DFT results

Te$_3$V$_2$ (C2/m, monoclinic) | HSE12s | calculated energy gap: 0.00 eV
AuClTe$_2$ (P1, triclinic) | DFT-LDA | calculated energy gap: 0.00 eV
MoNbW$_2$ (Immm, orthorhombic), (010) surface, 4.5 Å film | r2SCAN meta-GGA | calculated energy gap: 0.00 eV
AlCaGaZn$_2$ (Imm2, orthorhombic), (100) surface, 12.2 Å film | r²SCAN+rVV10 | calculated energy gap: 0.00 eV
AgAuInY (Imm2, orthorhombic) | SOGGA | calculated energy gap: 0.00 eV
H$_2$SSeY$_2$ (P$\bar{3}$m1, trigonal), (11$\bar{2}$0) surface, 9.4 Å film | HISS | calculated energy gap: 3.25 eV
Br$_2$Cd (R$\bar{3}$m, rhombohedral), sheet, 4 layers | HSE12s | calculated energy gap: 4.33 eV
La5ScAs2S (Cm) | GGA-PBEsol | calculated energy gap: 0.00 eV
HfNb6Mo2, (001) film, about 9 Å thick (on the ordered crystal's own axes), with V for the outermost Nb | HSEsol+SOC | calculated energy gap: 0.00 eV
Hf$_2$MoSi$_2$Ti (P2$_1$/m, monoclinic) | r²SCAN+SOC | calculated energy gap: 0.00 eV
Al$_3$As$_3$InSb (Cm, monoclinic), (010) surface, 8.3 Å film | HISS | calculated energy gap: 1.94 eV
Ag$_4$GeHg$_2$Se$_4$SiTe$_4$ (C2, monoclinic) | HSE12s | calculated energy gap: 1.02 eV
AsGaInN (P3m1, trigonal), (11$\bar{2}$0) surface, 3.8 Å film | GGA-PBEsol | calculated energy gap: 1.76 eV
cristobalite-type GeO$_2$ (P4$_1$2$_1$2, tetragonal) | HSE06 hybrid DFT | calculated energy gap: 5.55 eV; vs measured: GeO2 (amorphous): optical gap = 5.63 eV
AuBaSn (P$\bar{6}$m2, hexagonal), (11$\bar{2}$0) surface, 7.3 Å film | WC | calculated energy gap: 0.00 eV
Ni$_2$PdTi$_3$ (P4/mmm, tetragonal) | r²SCAN+rVV10 | calculated energy gap: 0.00 eV